Q: What does ωB97M-V/SMD//B3LYP-D4 give for the second transition state in the aqueous oxidation of the Si-Si bond of Si(OH)3-Si(GeH3)3 (a cluster model of SiGe) by HO2⁻ (3 further explicit waters, etchant at 1 mol/L, multistep oxidation; at this point: Si-O forms, Si-Si breaks, O-O breaks and 2 H transfers)?
A: The WBI of the Si–Si bond to the leaving group is 0.58, the IAO charge on the central Si atom is 1.66 e and the leaving-silicon IAO charge is -0.08 e.